First-principles data

Hf3S5Te in No. 157, two-dimensional (2D) nanosheet, 1 layer; HSE12; E_vac − E_CBM 4.7 eV
LaOsGe3(100) surface in No. 107, 17.7 Å film; rMS-RPBEl; electronic density of states near the Fermi level (within about 0.2 eV) 0.408 states/eV per atom
B-tantala(110) surface in No. 15, 9.1 Å film; PBEsol; E_vac − E_CBM 3.6 eV; vs measured: Ta2O5 (phase not stated): electron affinity = 3.3 eV
Tl2HgSiTe4 in I-42m; PBEsol; volume 30 Å³/atom